DFT results

According to r2SCAN + harmonic transition-state theory, a Ga dangling bond (backed by two As and one O) near the interface of Al2O3 on Ga-terminated GaAs(001) (0.8 Å into the GaAs from interface 1, the upper cation-terminated (001) face of GaAs against Al2O3, total charge +1, reaction: Ga-H → bare Ga + H in a nearby bond) (remark: one path at one site in one model; the bonds that change differ from those named; the products have a lower arrangement; only H's modes are counted, with one too many at the saddle; no tunnelling; not checked against measurements) has a deuterium kinetic isotope effect (k_H/k_D) for the backward reaction at 125 °C of 1.1 and a deuterium kinetic isotope effect (k_H/k_D) for the backward reaction at 400 °C of 1.0. At the r2SCAN + harmonic transition-state theory level, an N dangling bond (backed by three Ga) near the interface of Si3N4 on the polar faces of Al0.25Ga0.75N (0.9 Å into the Al0.25Ga0.75N from interface 2, the N face, (000-1), of Al0.25Ga0.75N against Si3N4, total charge 0, reaction: N• + H2 → N-H + H) (remark: one path at one site in one model; the released atom ends up bonded, not free; only H's modes are counted; no tunnelling; not checked against measurements) shows a deuterium kinetic isotope effect (k_H/k_D) for the backward reaction at 125 °C of 2.8 and a deuterium kinetic isotope effect (k_H/k_D) for the backward reaction at 400 °C of 1.8. At the r2SCAN + harmonic transition-state theory level, a threefold-coordinated Ge atom with one dangling bond and three Ge neighbours, near the interface between GeO2 and Ge(001) (1.5 Å into the Ge from interface 2, total charge +1, reaction: Ge-H + H in a bond of the channel → bare Ge + H2) (remark: one path at one site in one model; only H's modes are counted; no tunnelling; not checked against measurements) shows a deuterium kinetic isotope effect (k_H/k_D) for the backward reaction at 125 °C of 3.1 and a deuterium kinetic isotope effect (k_H/k_D) for the backward reaction at 400 °C of 2.4. At the r2SCAN + harmonic transition-state theory level, the •C≡Si3 defect near the Al2O3/4H-SiC(0001) interface (1.0 Å into the 4H-SiC from interface 2, the C face, (000-1), of 4H-SiC against Al2O3, total charge +1, reaction: C-H → bare C + H in a nearby bond) (remark: one path at one site in one model; the products have a lower arrangement; only H's modes are counted; no tunnelling; the same calculation in HSE06 missed its lab check) shows a deuterium kinetic isotope effect (k_H/k_D) for the backward reaction at 125 °C of 3.5 and a deuterium kinetic isotope effect (k_H/k_D) for the backward reaction at 400 °C of 2.2. According to r2SCAN + harmonic transition-state theory, a Si dangling bond (backed by two N and one O) near the interface of Si4O5N2 on Si(001) (1.9 Å into the amorphous Si4O5N2 from interface 1, total charge 0, reaction: Si• + H2O → Si-OH + H) (remark: one path at one site in one model; an end point may not be fully relaxed; more than one step, with one saddle converged; only H's modes are counted; no tunnelling; not checked against measurements) has a deuterium kinetic isotope effect (k_H/k_D) for the backward reaction at 125 °C of 1.2 and a deuterium kinetic isotope effect (k_H/k_D) for the backward reaction at 400 °C of 1.3. At the r2SCAN + harmonic transition-state theory level, V_N defect in the interface region of Al2O3 on GaN(0001) (4.1 Å into the GaN from interface 1, the Ga face, (0001), of GaN against Al2O3, total charge +1, reaction: the N vacancy + H2 → 2 H on its cations) (remark: one path at one site in one model; the H2 is bound to the site; only H's modes are counted; no tunnelling; not checked against measurements) shows a deuterium kinetic isotope effect (k_H/k_D) for the backward reaction at 125 °C of 1.3 and a deuterium kinetic isotope effect (k_H/k_D) for the backward reaction at 400 °C of 1.3. At the r2SCAN + harmonic transition-state theory level, a Si dangling bond with mixed back-bonding (two C, one N) near nitrided-SiO2-covered 4H-SiC(11-20) (0.6 Å into the 4H-SiC from interface 1, total charge +1, reaction: among the atoms of Si-H, a step that forms C-H) (remark: one path at one site in one model; a more direct path may be much lower; the end is hardly a minimum; the end differs between HSE06 and r2SCAN; only H's modes are counted, with one too many at the saddle; no tunnelling; the same calculation in HSE06 missed its lab check) shows a deuterium kinetic isotope effect (k_H/k_D) for the backward reaction at 125 °C of 1.0 and a deuterium kinetic isotope effect (k_H/k_D) for the backward reaction at 400 °C of 1.0. At the r2SCAN + harmonic transition-state theory level, oxygen vacancy near the a-Al2O3/a-InGaZnO4 interface (2.5 Å into the amorphous InGaZnO4 from interface 2, total charge +2, reaction: H in the O vacancy + H on a nearby anion → the vacancy + H2) (remark: one path at one site in one model; an end point may not be fully relaxed; only H's modes are counted; no tunnelling; not checked against measurements) shows a deuterium kinetic isotope effect (k_H/k_D) for the backward reaction at 125 °C of 1.9 and a deuterium kinetic isotope effect (k_H/k_D) for the backward reaction at 400 °C of 1.9. At the r2SCAN + harmonic transition-state theory level, oxygen vacancy near the a-HfO2/a-In3GaZn2O8 interface (0.5 Å into the amorphous In3GaZn2O8 from interface 1, total charge +1, reaction: H in the O vacancy → the vacancy + H on a nearby anion) (remark: one path at one site in one model; the products have a lower arrangement; only H's modes are counted; no tunnelling; not checked against measurements) shows a deuterium kinetic isotope effect (k_H/k_D) for the backward reaction at 125 °C of 4.2 and a deuterium kinetic isotope effect (k_H/k_D) for the backward reaction at 400 °C of 2.4. At the r2SCAN + harmonic transition-state theory level, oxygen vacancy near the a-Al2O3/a-In3GaZn2O8 interface (2.1 Å into the amorphous Al2O3 from interface 2, total charge +1, reaction: H in the O vacancy → the vacancy + H on a nearby anion) (remark: one path at one site in one model; the products have a lower arrangement; only H's modes are counted, with one too many at the saddle; no tunnelling; not checked against measurements) shows a deuterium kinetic isotope effect (k_H/k_D) for the backward reaction at 125 °C of 2.0 and a deuterium kinetic isotope effect (k_H/k_D) for the backward reaction at 400 °C of 1.4. According to r2SCAN + harmonic transition-state theory, an O vacancy near the interface of amorphous HfO2 on amorphous InGaZn4O7 (2.7 Å into the amorphous InGaZn4O7 from interface 1, total charge 0, reaction: the O vacancy + H2 → 2 H on its cations) (remark: one path at one site in one model; may include a change elsewhere in the stack; a lower spin state wasn't relaxed; only H's modes are counted; no tunnelling; not checked against measurements) has a deuterium kinetic isotope effect (k_H/k_D) for the backward reaction at 125 °C of 4.0 and a deuterium kinetic isotope effect (k_H/k_D) for the backward reaction at 400 °C of 2.2. According to r2SCAN + harmonic transition-state theory, an As dangling bond (backed by one As, one Ga and one In) near the interface of Al2O3 on As-terminated In0.5Ga0.5As(001) (1.4 Å into the In0.5Ga0.5As from interface 2, the lower As-terminated (001) face of In0.5Ga0.5As against Al2O3, total charge 0, reaction: among the atoms of As• + HF, a step that breaks As-H and forms As-H) (remark: one path at one site in one model; a more direct path may be much lower; more than one step, with one saddle converged; the products have a lower arrangement; only H's modes are counted; no tunnelling; not checked against measurements) has a deuterium kinetic isotope effect (k_H/k_D) for the backward reaction at 125 °C of 2.7 and a deuterium kinetic isotope effect (k_H/k_D) for the backward reaction at 400 °C of 1.9. At the r2SCAN + harmonic transition-state theory level, host-network oxygen near the interface of a-InGa3Zn2O8 covered by a-HfO2 (0.7 Å into the amorphous InGa3Zn2O8 from interface 2, total charge +1, reaction: O-H → H on another O, sought towards the channel's middle) (remark: one path at one site in one model; an end point may not be fully relaxed; the path dips below its end; the products have a lower arrangement; only H's modes are counted, with one too many at the saddle; no tunnelling; not checked against measurements) shows a deuterium kinetic isotope effect (k_H/k_D) for the backward reaction at 125 °C of 1.1 and a deuterium kinetic isotope effect (k_H/k_D) for the backward reaction at 400 °C of 1.1. At the r2SCAN + harmonic transition-state theory level, a Si dangling bond (backed by two Si and one Ge, a centre of the Pb family) near the interface of Si0.75Ge0.25(001)/SiO2 interface with Si0.75Ge0.25 pseudomorphically strained to Si (0.9 Å into the Si0.75Ge0.25 from interface 1, total charge +1, reaction: Si-H → bare Si + H in a nearby bond) (remark: one path at one site in one model; more than one step, with one saddle converged; the products have a lower arrangement; only H's modes are counted; no tunnelling; the same calculation in HSE06 missed its lab check) shows a deuterium kinetic isotope effect (k_H/k_D) for the backward reaction at 125 °C of 2.0 and a deuterium kinetic isotope effect (k_H/k_D) for the backward reaction at 400 °C of 1.7. At the r2SCAN + harmonic transition-state theory level, oxygen vacancy near the a-HfO2/a-SiO2 interface (2.0 Å into the amorphous HfO2 from interface 1, total charge +1, reaction: H in the O vacancy → the vacancy + H on a nearby anion) (remark: one path at one site in one model; the products have a lower arrangement; only H's modes are counted; no tunnelling; not checked against measurements) shows a deuterium kinetic isotope effect (k_H/k_D) for the backward reaction at 125 °C of 5.0 and a deuterium kinetic isotope effect (k_H/k_D) for the backward reaction at 400 °C of 2.7. At the r2SCAN + harmonic transition-state theory level, Si DB with Si_2O backbonding near the SiO2/Si(001) interface (1.2 Å into the Si from interface 1, total charge 0, reaction: Si-H + HF → Si-F + H2) (remark: one path at one site in one model; only H's modes are counted; no tunnelling; not checked against measurements) shows a deuterium kinetic isotope effect (k_H/k_D) for the backward reaction at 125 °C of 1.5 and a deuterium kinetic isotope effect (k_H/k_D) for the backward reaction at 400 °C of 1.7. According to r2SCAN + harmonic transition-state theory, a Si dangling bond (backed by two Ge and one O) near the interface of HfO2/SiO2 on Si0.75Ge0.25(001) strained to Si (0.4 Å into the Si0.75Ge0.25 from interface 4, the lower (001) face of Si0.75Ge0.25 against SiO2, total charge 0, reaction: Si-H + HF → Si-F + H2) (remark: one path at one site in one model; the products have a lower arrangement; only H's modes are counted; no tunnelling; not checked against measurements) has a deuterium kinetic isotope effect (k_H/k_D) for the backward reaction at 125 °C of 1.9 and a deuterium kinetic isotope effect (k_H/k_D) for the backward reaction at 400 °C of 1.9. At the r2SCAN + harmonic transition-state theory level, host-network oxygen near the interface of a-InGaZnO4 covered by a-HfO2 (0.7 Å into the amorphous HfO2 from interface 2, total charge +1, reaction: O-H → H on another O, sought towards the channel's middle) (remark: one path at one site in one model; only H's modes are counted; no tunnelling; not checked against measurements) shows a deuterium kinetic isotope effect (k_H/k_D) for the backward reaction at 125 °C of 3.9 and a deuterium kinetic isotope effect (k_H/k_D) for the backward reaction at 400 °C of 2.4. According to r2SCAN + harmonic transition-state theory, regular Al–O bond near the interface between amorphous InGaZn4O7 and amorphous Al2O3 on top of it (0.9 Å into the amorphous Al2O3 from interface 1, total charge 0, reaction: Al-O + H2 → Al-H + H-O) (remark: one path at one site in one model; only H's modes are counted, with one too many at the saddle; no tunnelling; not checked against measurements) has a deuterium kinetic isotope effect (k_H/k_D) for the backward reaction at 125 °C of 2.2 and a deuterium kinetic isotope effect (k_H/k_D) for the backward reaction at 400 °C of 1.6. According to r2SCAN + harmonic transition-state theory, a regular O atom near the interface of HfO2/SiO2 on Si(001) (1.0 Å into the amorphous SiO2 from interface 1, the upper (001) face of Si against SiO2, total charge +1, reaction: H in a bond of the channel → H on the interface's O) (remark: one path at one site in one model; only H's modes are counted; no tunnelling; not checked against measurements) has a deuterium kinetic isotope effect (k_H/k_D) for the backward reaction at 125 °C of 4.6 and a deuterium kinetic isotope effect (k_H/k_D) for the backward reaction at 400 °C of 2.5. At the r2SCAN + harmonic transition-state theory level, a threefold-coordinated Ga atom with one dangling bond and three N neighbours, near the interface between Al2O3 and Al0.25Ga0.75N(0001) (0.9 Å into the Al0.25Ga0.75N from interface 1, the Ga face, (0001), of Al0.25Ga0.75N against Al2O3, total charge +1, reaction: Ga-H + H on an anion → bare Ga + H2) (remark: one path at one site in one model; only H's modes are counted; no tunnelling; not checked against measurements) shows a deuterium kinetic isotope effect (k_H/k_D) for the backward reaction at 125 °C of 1.9 and a deuterium kinetic isotope effect (k_H/k_D) for the backward reaction at 400 °C of 1.9. At the r2SCAN + harmonic transition-state theory level, Si dangling-bond defect of the N_2O≡Si type near the interface of Si2N2O on Si(001) (3.4 Å into the amorphous Si2N2O from interface 2, total charge 0, reaction: Si-H + HF → Si-F + H2) (remark: one path at one site in one model; only H's modes are counted; no tunnelling; not checked against measurements) shows a deuterium kinetic isotope effect (k_H/k_D) for the backward reaction at 125 °C of 1.3 and a deuterium kinetic isotope effect (k_H/k_D) for the backward reaction at 400 °C of 1.6. At the r2SCAN + harmonic transition-state theory level, near-interfacial nitrogen vacancy in the Si3N4/Si(001) system (2.1 Å into the amorphous Si3N4 from interface 1, total charge +2, reaction: H in the N vacancy → the vacancy + H on a nearby anion) (remark: one path at one site in one model; the products have a lower arrangement; only H's modes are counted; no tunnelling; not checked against measurements) shows a deuterium kinetic isotope effect (k_H/k_D) for the backward reaction at 125 °C of 4.9 and a deuterium kinetic isotope effect (k_H/k_D) for the backward reaction at 400 °C of 2.6. According to r2SCAN + harmonic transition-state theory, a regular O atom near the interface of amorphous Al2O3 on β-Ga2O3(-201) (2.6 Å into the amorphous Al2O3 from interface 2, total charge +1, reaction: O-H → H on another O, sought towards the channel's middle) (remark: one path at one site in one model; the products have a lower arrangement; only H's modes are counted, with one too many at the saddle; no tunnelling; not checked against measurements) has a deuterium kinetic isotope effect (k_H/k_D) for the backward reaction at 125 °C of 1.4 and a deuterium kinetic isotope effect (k_H/k_D) for the backward reaction at 400 °C of 1.2.